Calculated properties

Crystal & Case & Functional & Remark & Initial-state O 1s binding-energy shift (relative to its element's mean in the defect-free film) [eV] & Initial-state O 1s binding-energy shift (relative to the same atom without the defect) [eV] \\
\hline
amorphous InGaZnO4 of low density (5.53 g/cm³) & O atom (bonded to 2 In, 1 Ga and 1 Zn; 3.53 Å from the defect) at interstitial H (charge -1; as H on metal; nearest metals Zn at 1.6 Å, Zn at 1.7 Å, In at 3.2 Å, In at 3.4 Å and Zn at 3.4 Å) & r2SCAN & not checked against measurements; a learned potential made the glass; usually not the lowest form at this charge; without the cell's charged background, about 0.2 eV higher per unit of positive charge; with the core hole its sign may differ & 0.16 & -0.02 \\